Formula	Case	Theory	Remark	Oxygen-17 quadrupolar coupling C_Q [MHz]
amorphous InGaZnO4 with a low mass density of 5.53 g cm⁻³	O atom (bonded to 1 Ga and 2 Zn; 2.55 Å from the defect) at interstitial H (charge -1; as H on metal; nearest metals Zn at 1.6 Å, Zn at 2.0 Å, Zn at 2.6 Å, Ga at 3.1 Å and Ga at 3.2 Å)	HSE06 on r²SCAN geometries	such values missed their lab check; a learned potential made the glass; usually not the lowest form at this charge	3.10